Simulation summary

Zn2ZrTi2SnO10 [Cm] by DFT (r2SCAN) → energy of mixing from Zn2ZrTi3O10 and Zn2ZrSn3O10 in the Cm structure 19.59 meV/atom
Zn2ZrTiSn2O10 [Cm] by OFR2 (remark: doubtful: it includes the strain energy of another functional's geometry) → energy of mixing from Zn2ZrTi3O10 and Zn2ZrSn3O10 in the Cm structure 17.53 meV/atom